Crystal; Symmetry; Case; Functional; Remark; Result
MoIr; P-6m2; -; DFT-PBE; -; density of states within about 0.4 eV of the Fermi energy 0.744 states/eV per atom
HfSn3O8; Pmmm; point defect Pd_Sn (site 2 of 3), substitution level 1/6; DFT-r2SCAN; doubtful; substitutional energy 4.57 eV
MgZnCl4; P2/m; nanosheet, 1 layer thick; DFT-HSE06; -; electron affinity 2.76 eV
Hg2SSe; P3m1; (11-20) surface, 4.2 Å film; DFT-PBEsol; -; electron affinity 4.10 eV
LaScSi; I4/mmm; (100) surface, 4.3 Å film; DFT-PBE; -; density of states within about 0.2 eV of the Fermi energy 1.305 states/eV per atom
Si2CGe; R3m; (11-20) surface, 8.8 Å film; DFT-PBEsol; -; electron work function 4.72 eV
GeScSbSe4; R3m; nanosheet, N = 2 layers; PBE+D3(BJ); doubtful: the gap is so narrow that the bands may be crossed or inverted; calculated minimum direct band gap 0.106 eV
TaNbRu2; P4/mmm; (110) surface, 10.7 Å film; DFT-PBEsol; -; surface formation energy 2.64 J m⁻²
PbSnSSe; R3m; (11-20) surface, 6.3 Å film; HSEsol; -; calculated minimum direct band gap 1.001 eV
Cu2O; Pn-3m; Mn substituting for Cu, 1 in 16; DFT-PBE; doubtful: it includes the strain energy of another functional's geometry; substitutional energy -0.32 eV
RhCo (001); C2/m; 15.8 Å thick; DFT-PBEsol; -; electron work function 4.93 eV
In3GaAs4; Cm; -; PET-OMAD-S (machine-learned potential); -; cell volume per atom 26.8 A^3/atom
TaWN2; Pmm2; -; DFT-PBEsol; -; density of states within about 0.4 eV of the Fermi energy 0.393 states/eV per atom
rock-salt lead sulfide; -; point defect S_Pb^{0}, 32 atoms per supercell; DFT-PBEsol; -; calculated energy gap between occupied and unoccupied states 0.000 eV
Ta2AsP (100); Imm2; 10.1 Å thick; DFT-PBEsol; -; surface formation energy 2.71 J m⁻²
Sn3GeSSe7; Pm; -; SevenNet-0+D3(BJ) (machine-learned potential); -; "modulus of rigidity (Hill average) 9.97 GPa; Hill Young's modulus E_H 26.36 GPa"
CuIn5Se8; I-4m2; point defect Co_In (6-fold site), substitution level 1/10; DFT-r2SCAN; -; density of states within about 0.4 eV of the Fermi energy 0.209 states/eV per atom
InAs; -; (110) film, about 9 Å thick, with Sb for the outermost As; PBE+D4; -; ionisation energy 4.43 eV
anti-Ruddlesden-Popper Sr4Sb2O; I4/mmm; point defect Bi_Sr (14-fold site), doped with 5% bismuth; DFT-HSE06; doubtful: the k-mesh, or the interpolation on it, may be too coarse; "calculated energy gap between occupied and unoccupied states 0.108 eV; cell spin magnetic moment 1 μ_B; maximum site-projected spin moment 0.153 μ_B"
β-tin nitride; P6_3/m; -; rev-vdW-DF2; doubtful: it includes the strain energy of another functional's geometry; heat of formation 0.34 eV per atom
indium(I) iodide (InI); Cmcm; (100) surface, 9.5 Å thick; DFT-r2SCAN; -; electron affinity 3.37 eV
bunsenite (nickel oxide); -; (001) surface, 8.4 Å thick; DFT-PBE; not the ground state; magnetization M 0.88 μB per atom
CrB-type ZrNi (001); -; 6.1 Å thick; DFT-PBE; -; density of states within about 0.2 eV of the Fermi energy 1.113 states/eV per atom
FeNi2; I4/mmm; -; DFT (LDA); -; "density of states within about 0.2 eV of the Fermi energy 0.894 states/eV per atom; mean Fermi speed 3.407 10⁵ m/s; spin polarization near the Fermi level -59.54 %; maximum site-projected spin moment 2.597 μ_B"